Computed values

LDA run on ZrCu4Sn (space group F-43m) finished: density of states within about 0.2 eV of the Fermi level = 0.907 states/eV per atom
GGA-PBEsol run on Zn₂MgSrF₈ (space group Cmmm, No. 65) (remark: doubtful) finished: hole mass (harmonic mean over directions) = 5.339 m_e
r2SCAN+D4 run on wurtzite-derived Zn₂PN₃, under biaxial strain of -2% in the (010) plane finished: mean electronic relative permittivity = 4.991, long-wavelength refractive index (mean over directions) = 2.234
HSE run on Cd3ZnS3Te (space group Pm), +1% biaxial strain in the (010) plane finished: volume = 26.5 Å³ per atom
GGA-PBEsol run on Mo₃V₅ (space group Pmm2, No. 25) finished: bulk modulus = 227 GPa
GGA-PBEsol run on ZrBaN₂ (space group P4/nmm, No. 129) (remark: without LO-TO splitting) finished: highest zone-center phonon frequency = 703 cm⁻¹
PET-MAD-S 1.6 (machine-learned potential) run on Ga₂ZnLa₃ (space group P4/mmm, No. 123) finished: bulk modulus = 47 GPa
GGA-PBEsol run on orthorhombic NiGe (space group Pnma, No. 62), under biaxial strain of -2% in the (001) plane (remark: doubtful) finished: energy relative to the unstrained cell = 7.234 meV/atom
TM run on AuBa (space group P6₃/mmc, No. 194) finished: formation energy = -0.47 eV per atom
GGA-PBEsol run on Bi₂Sr₂O₇ (space group Imma, No. 74), [001] axis strained uniaxially by -2.4% finished: energy relative to the unstrained cell = 4.319 meV/atom, uniaxial stress, positive in tension = -3.846 GPa
HSE run on HfSi2C3 (space group P3m1) finished: theoretical smallest direct gap = 1.789 eV
AM05 run on Co2Ni2GeTi (space group P4mm) (remark: doubtful: it includes the strain energy of another functional's geometry) finished: formation energy = -0.13 eV per atom
MACE-MPA-0 (machine-learned potential) run on Ti3ZnAl2 (space group P4/mmm) (remark: without LO-TO splitting) finished: highest zone-center phonon frequency = 298 cm⁻¹
LDA run on InFe (space group Pm3̄m, No. 221) finished: theoretical band gap = 0.00 eV
r²SCAN run on InPd₂Mg (space group Fm3̄m, No. 225), cell parameters taken from TiPd₂In (remark: without LO-TO splitting) finished: highest zone-center phonon frequency = 252 cm⁻¹
GGA-PBEsol run on Ta₃C₂ (space group R3̄c, No. 167) finished: elastic constant C33 = 492.2 GPa, elastic constant C44 = 161.3 GPa, Poisson's ratio (Hill average) = 0.280, longitudinal speed of sound in a polycrystal = 5.810 km/s, transverse speed of sound in a polycrystal = 3.210 km/s, elastic Debye temperature = 457.6 K